With HSE06 hybrid DFT, we obtain for the point defect Bi_Cd in wurtzite cadmium sulfide a shortest Bi–S bond length, q = +1 of 2.67 Å and a bismuth displacement from the lattice site in the +1 charge state of 0.03 Å.
With DD-RSH-CAM, we obtain for Bi on Sb's site in stibnite Sb2S3 in Pnma (on the 4c site with 6 S neighbours at a mean 2.84 Å) (remark: this charge state isn't settled) a shortest Bi–S bond length, q = +2 of 2.63 Å, a bismuth displacement from the lattice site in the +2 charge state of 0.51 Å, a shortest Bi–S bond length, q = -2 of 2.63 Å and a bismuth displacement from the lattice site in the -2 charge state of 0.23 Å.